Crystal; Symmetry; Case; Functional; Remark; Result
Mg2SnCdSe4; No. 12; +1.5% biaxial strain in the (010) plane, other dimensions held; GW (G₀W₀@PBEsol); -; calculated smallest direct gap 2.102 eV
NbPt2SSe5; No. 156; -; PET-MAD-S 1.6 (machine-learned potential); doubtful: it includes the strain energy of another functional's geometry; formation energy -0.6 eV/atom
Ir3Al; No. 140; at 5 GPa; LAK; -; density of states within about 0.2 eV of the Fermi level 0.639 states/eV per atom
BaLaNaS3; No. 63; -; r²SCAN; -; electron effective mass 0.63 m_e
Y4LuP5; No. 87; -; OFR2; -; volume 22 Å³/atom
TaW3SSe7; P3m1; -; r²SCAN+D3(BJ); -; formation energy -0.7 eV/atom
C6H4ClN3; No. 2; at 1 GPa; r²SCAN+rVV10; doubtful; hole mass (harmonic mean over directions) 3.540 m_e
CaAgSb; No. 62; +1% biaxial strain in the (001) plane; MVS; -; median energy of the optical transitions 3.322 eV